Calculated properties

Mo2NbSe4Te2, neutral missing Mo atom (v_Mo) (next to 6 Se) in a sheet, 27-atom cell, from the pure elements by r2SCAN => formation energy 4.76 eV
La6RuPt2Pd in R3, neutral H interstitial, 30-atom cell, from the pure elements by PET-OMat-S (machine-learned potential) => formation energy -0.57 eV
ordered In0.25Al0.75As0.5Sb0.5 in No. 35, neutral missing As atom (v_As), 32-atom cell, from the pure elements by PBEsol => formation energy 3.08 eV
ordered Sn0.5Ge0.25Si0.25 in No. 186, neutral Si on the Sn site (Si_Sn) (next to 1 Si and 3 Sn), 32-atom cell, from the pure elements by LDA (remark: doubtful: it includes the strain energy of another functional's geometry) => formation energy 0.06 eV
CoMoV2 in No. 225, neutral missing Co atom (Va_Co), 32-atom cell, from the pure elements by MACE-MPA-0 (machine-learned potential) => formation energy 3.18 eV
Ga3As2Sb in P-4m2, neutral Ga-on-As antisite (site 1 of 3), 24-atom cell, from the pure elements by LDA (remark: doubtful: it includes the strain energy of another functional's geometry) => formation energy 1.52 eV
NbPtB in Cmcm, neutral Nb vacancy, 30-atom cell, from the pure elements by PBEsol => formation energy 4.24 eV
Al5Ni2PtCo2 in No. 99, neutral missing Al atom (v_Al) (next to 5 Al, 4 Co and 4 Pt), 40-atom cell, from the pure elements by MACE-MPA-0 (machine-learned potential) => formation energy 2.18 eV
PdTe2O5 in C2/c, neutral O vacancy (site 1 of 3), 32-atom cell, from the pure elements by PBEsol (remark: doubtful: it relaxed to a cell whose proportions differ from the given one's by over 8%) => formation energy 1.84 eV
PbMgSe2 in No. 2, neutral missing Se atom (v_Se) (next to 2 Mg and 4 Pb), 32-atom cell, from the pure elements by r2SCAN => formation energy 2.72 eV
Cu11NiLa in No. 2, neutral Ni on the Cu site (Ni_Cu) (next to 8 Cu and 2 Ni), 26-atom cell, from the pure elements by LDA (remark: doubtful: it includes the strain energy of another functional's geometry) => formation energy -0.03 eV
LaPdIn4Ga2 in P4/mmm, neutral H interstitial, 32-atom cell, from the pure elements by r2SCAN (remark: doubtful: a label or description may not fit the structure that was computed) => formation energy 0.68 eV
HfSeH2 in No. 160, neutral missing Hf atom (v_Hf), 32-atom cell, from the pure elements by PET-OMat-S (machine-learned potential) => formation energy 5.54 eV
CuNa5O2Te in No. 123, neutral missing Na atom (v_Na) (14-fold site), 36-atom cell, from the pure elements by r2SCAN+D4 => formation energy 2.65 eV
ZrLaBa2O6 in No. 12, neutral La on the Ba site (La_Ba), 30-atom cell, from the pure elements by PBEsol => formation energy -3.39 eV
Hf7TiC6N2 in Cm, neutral N vacancy (site 1 of 2), 32-atom cell, from the pure elements by r2SCAN (remark: doubtful) => formation energy 3.82 eV
RhKRb2Cl6 in No. 164, neutral interstitial Rh (Rh_i), 30-atom cell, from the pure elements by PET-OMat-S (machine-learned potential) => formation energy 2.30 eV
Y4Sb3Bi in No. 221, neutral missing Y atom (v_Y) (next to 6 Sb), 32-atom cell, from the pure elements by AM05 (remark: doubtful: it includes the strain energy of another functional's geometry) => formation energy 4.73 eV
ZnNi4Ca2P3 in No. 115, neutral missing Ni atom (v_Ni) (site 2 of 3), 30-atom cell, from the pure elements by PET-OMat-S (machine-learned potential) => formation energy 1.17 eV
Cu3K2RbAs2 in No. 166, neutral missing K atom (v_K), 32-atom cell, from the pure elements by PBEsol => formation energy 1.71 eV
ordered Sn0.3125Ge0.3125Si0.375 in No. 1, neutral missing Sn atom (v_Sn) (site 3 of 5), 32-atom cell, from the pure elements by SevenNet-l3i5+D3(BJ) (machine-learned potential) => formation energy 0.95 eV
ordered PbS0.75Se0.25 in No. 10, neutral missing Se atom (v_Se), 32-atom cell, from the pure elements by r2SCAN (remark: doubtful: it includes the strain energy of another functional's geometry) => formation energy 2.29 eV
PbBiO2F in P21/m, neutral O vacancy (next to 3 Bi and 1 Pb), 30-atom cell, from the pure elements by SevenNet-l3i5 (machine-learned potential) => formation energy 3.80 eV
HgNa3F6 in No. 146, neutral missing Na atom (v_Na) (site 2 of 3), 30-atom cell, from the pure elements by r2SCAN+D4 => formation energy 6.42 eV
TiHf2Ge2 in No. 127, neutral missing Hf atom (v_Hf), 30-atom cell, from the pure elements by PBEsol => formation energy 3.32 eV
SnAu2Ti in No. 123, neutral missing Sn atom (v_Sn), 32-atom cell, from the pure elements by PBEsol => formation energy 2.12 eV
Ta3Nb2TiC6 in P1, neutral Ta vacancy (site 2 of 3), 24-atom cell, from the pure elements by r2SCAN => formation energy 4.80 eV
YScN2 in Pmm2, neutral Sc vacancy (site 2 of 4), 32-atom cell, from the pure elements by HSE06 (remark: doubtful: it includes the strain energy of another functional's geometry) => formation energy 10.68 eV
CdO in Pmmn, neutral Cd vacancy (site 1 of 2), 24-atom cell, Cd-rich by revTPSS (remark: doubtful: it includes the strain energy of another functional's geometry) => formation energy 4.83 eV
SnIn2Mg3O8 in No. 8, neutral Li in an interstitial position (Li_i), 28-atom cell, from the pure elements by AM05 (remark: doubtful: it includes the strain energy of another functional's geometry) => formation energy -0.18 eV
AlGa4Au3Ca2 in No. 115, neutral missing Ga atom (v_Ga) (site 1 of 3), 30-atom cell, from the pure elements by r2SCAN+rVV10 (remark: doubtful: it includes the strain energy of another functional's geometry) => formation energy 1.21 eV
Hf3S2SeTe3 in No. 157, neutral missing Te atom (v_Te), 27-atom cell, from the pure elements by r2SCAN+D3(BJ) => formation energy 3.02 eV